With M05-2X, we obtain for V substituting for Zr in MgZrF6 (Fm-3m) (1 in 4) (remark: doubtful: the run may have ended in a false, metastable or unconverged electronic or spin state) a theoretical largest energy gap near the Fermi level of 3.822 eV and a theoretical highest occupied to lowest unoccupied eigenvalue gap of 0.000 eV.
With DFT (r2SCAN), we obtain for As substituting for O (site 4 of 4) in SrGa4O7 (C2/c) (1 in 14) a total spin moment m_s of the cell of 1 μB and a largest local spin magnetic moment μ_spin of 0.357 μB.
With DFT (r2SCAN), we obtain for a (101) slab of ScAgAs2 (P4/nmm, tetragonal) (10.7 Å film) an average nearest-neighbor distance ⟨d_NN⟩ of 2.667 Å, a slab thickness between the outermost nuclei of 9.531 Å and a closest atom–atom distance of 2.570 Å.
Calculations on a (110) slab of CdSnSb2 (I-42d, tetragonal) (13.8 Å film) with DFT-PBEsol yield a surface energy of 0.46 J m-2.
Calculations on KCaBiI6 (P312) with PET-OMAD-S (machine-learned potential) yield a single-crystal elastic constant C44 of 4.27 GPa, a VRH Poisson's ratio of 0.310, a longitudinal wave speed c_L in a polycrystal of 1.888 km/s, a transverse sound velocity v_t of the polycrystalline aggregate of 0.992 km/s and a Debye temperature derived from elastic moduli of 92.85 K.
With DFT (r2SCAN), we obtain for a Sb dopant on a Ta site (site 3 of 3) in Ta5NbN3 (R3, rhombohedral) (1 in 20) a substitution energy E_sub of 3.39 eV.
With rMS-RPBEl, we obtain for Cd substituting for In (site 6 of 6) in In3P2Sb (Cm) (1 in 18) (remark: doubtful: it includes the strain energy of another functional's geometry) a substitution energy E_sub of 0.49 eV.
With DFT (LDA), we obtain for a neutral Br-site vacancy (site 4 of 4) in ferroelectric alpha-dipotassium tetrabromozincate (P2_1, monoclinic) (28-atom cell) a total spin moment m_s of the cell of 1 μB and a largest local spin magnetic moment μ_spin of 0.262 μB.
Calculations on a sheet of silicon monophosphide (R-3m, rhombohedral) (2 layers) with HSE06+D3 yield a valence band maximum below the vacuum level of 5.88 eV.
Calculations on a (100) slab of Ba2HfS2Se2 (I4/mmm, tetragonal) (12.3 Å film) with r²SCAN+rVV10 yield a valence band maximum below the vacuum level of 4.56 eV.
Calculations on CoNi4 (I4/m, tetragonal) with PBEsol+DMFT yield a largest long-lived d-shell local moment in the paramagnetic state of 1.307 μB, a largest instantaneous d-electron local moment of 1.763 μB and a quasiparticle mass enhancement 1/Z of 2.717.
Calculations on Hf4AuS8 (I-4m2, tetragonal) with hybrid DFT (HSE06) yield a near-Fermi-level density of states (DOS, window half-width ≈ 0.4 eV) of 0.276 states/eV per atom.
With HISS, we obtain for a (110) slab of Co3Pt4Cu (P4/mmm, tetragonal) (5.7 Å film) a theoretical VBM–CBM gap of 0.00 eV.
With DFT (r2SCAN), we obtain for neutral Sc on the Hf site (site 2 of 3) in ScHf5N6 (C2/m, monoclinic) (36-atom cell, from the pure elements) (remark: doubtful) a formation enthalpy of -1.03 eV.
Calculations on a Br dopant on a Se site in Cs2NbSeCl5 (I4mm, tetragonal) (1 in 4) with MS0 (remark: doubtful: it includes the strain energy of another functional's geometry) yield a substitution energy E_sub of -0.78 eV.
With hybrid DFT (HSE06), we obtain for a Fe dopant on a Cu site in LiCu2Si (Fm-3m, cubic) (1 in 16) a substitution energy E_sub of 0.42 eV.
Calculations on a neutral Si-site vacancy in Co6BSi2 (P-62m, hexagonal) (27-atom cell, from the pure elements) with r²SCAN+rVV10 yield a formation enthalpy of 2.22 eV.
Calculations on a (100) slab of BeHg2Te3 (Cmc2_1, orthorhombic) (6.5 Å film) with hybrid DFT (HSE06) yield a valence band maximum below the vacuum level of 5.60 eV.
Calculations on a B dopant on a Ge site in copper germanium sulphide (Imm2, orthorhombic) (1 in 5) with DFT (r2SCAN) yield a substitution energy E_sub of 0.00 eV.
With rev-vdW-DF2, we obtain for a neutral Cd-site vacancy in lithium cadmium borate (P-6, hexagonal) (36-atom cell, from the pure elements) (remark: doubtful: it includes the strain energy of another functional's geometry) a formation enthalpy of 4.78 eV.
Calculations on a (010) slab of Ba4AuAg2 (C2/m, monoclinic) (12.0 Å film) with r²SCAN+SOC yield a near-Fermi-level density of states (DOS, window half-width ≈ 0.2 eV) of 0.806 states/eV per atom.
With hybrid DFT (HSE06), we obtain for a neutral F vacancy (site 2 of 3) in BaTiF5 (C2/c) (42-atom cell) a theoretical largest energy gap near the Fermi level of 4.077 eV, a theoretical highest occupied to lowest unoccupied eigenvalue gap of 1.281 eV, a total spin moment m_s of the cell of 7 μB and a largest local spin magnetic moment μ_spin of 1.577 μB.
With DFT (r2SCAN), we obtain for Fe substituting for Cr in HfCrAs (P31m) (1 in 9) a near-Fermi-level density of states (DOS, window half-width ≈ 0.4 eV) of 0.643 states/eV per atom, a spin polarization P close to the Fermi level of -11.87 %, a total spin moment m_s of the cell of 10.48 μB and a largest local spin magnetic moment μ_spin of 2.408 μB.
Calculations on a (001) slab of perovskite calcium ruthenium trioxide (5.3 Å film) with DFT (r2SCAN) yield a WF of 4.03 eV.
With DFT-PBEsol, we obtain for Ti3TaRu2 (P4/mmm, tetragonal) a single-crystal elastic constant C33 of 296.1 GPa, a single-crystal elastic constant C44 of 92.55 GPa, a VRH Poisson's ratio of 0.297, a longitudinal wave speed c_L in a polycrystal of 5.811 km/s, a transverse sound velocity v_t of the polycrystalline aggregate of 3.123 km/s and a Debye temperature derived from elastic moduli of 420.5 K.
Calculations on TiNi2Cu (P4/mmm, tetragonal) with HSE12 yield a theoretical VBM–CBM gap of 0.00 eV.
With PET-MAD-S 1.6 (machine-learned potential), we obtain for HfCu2Si2 (I4/mmm, tetragonal) a minimum optical phonon frequency ω_min at the Γ point (imaginary modes negative) of 133.7 cm^-1.
Calculations on CZGeS (Fmm2, orthorhombic) with hybrid DFT (HSE06) yield a theoretical VBM–CBM gap of 1.79 eV. When Cu2ZnGeS4 (orthorhombic, Pmn21) is measured, the band gap is 2.1 eV.
With DFT-PBEsol, we obtain for Ac4O4Br3Cl (I4mm) an ε_s of 13.8.
Calculations on a S dopant on a N site (next to 1 C) in Co(dca)2 (Pnnm, orthorhombic) (1 in 24) with r²SCAN+rVV10 (remark: doubtful: the cells may be in different spin or electronic states, so their differences needn't come from the stated change) yield a theoretical largest energy gap near the Fermi level of 0.593 eV and a theoretical highest occupied to lowest unoccupied eigenvalue gap of 0.593 eV.
Calculations on a neutral H-site vacancy in CsRbHCl (R3m, rhombohedral) (28-atom cell) with hybrid DFT (HSE06) yield a theoretical largest energy gap near the Fermi level of 2.813 eV, a theoretical highest occupied to lowest unoccupied eigenvalue gap of 0.887 eV, a total spin moment m_s of the cell of 1 μB and a largest local spin magnetic moment μ_spin of 0.018 μB.
With DFT-PBEsol, we obtain for a neutral Zr-site vacancy in Sr2ZrTiO6 (C2/m, monoclinic) (40-atom cell) (remark: doubtful: the moment doesn't fit the electron count, so bands are partly filled on this k-mesh) a theoretical largest energy gap near the Fermi level of 2.456 eV and a theoretical highest occupied to lowest unoccupied eigenvalue gap of 0.000 eV.